Simulation summary

Within HSE06-D3(BJ)//r2SCAN+rVV10, the reaction Ga-O-H* + Sn(NMe2)4 → Ga-O-Sn(NMe2)3* + HNMe2 (next cycle's ligand exchange; following O-H* + GaMe3 → O-GaMe2* + CH4 and then O-GaMe2* + H2O → O-GaMe(OH)* + CH4 and then O-GaMe(OH)* + H2O → O-Ga(OH)2* + CH4; the grafted Ga is bonded to one O and one OH of the surface) on SiO<sub>2</sub>(101) (α-cristobalite, 4.9 single silanols/nm²) (lateral cell size 1.63 nm²) (remark: the starting surface has a lower form) is found to have an E<sub>LUMO</sub> − E<sub>vac</sub> of the slab after reaction, with any gaseous byproduct removed of -1.77 eV.